Sn3SbO4F3 [R3] by HSE06 -> calculated Eg^dir 4.014 eV, harmonic mean of the directional hole effective masses 3.384 m₀
thortveitite-type In2Si2O7, +2% uniaxial strain parallel to [001] by HSE06 -> longest center-to-vertex distance in the O coordination polyhedron 1.637 Å, average transverse strain -0.666 %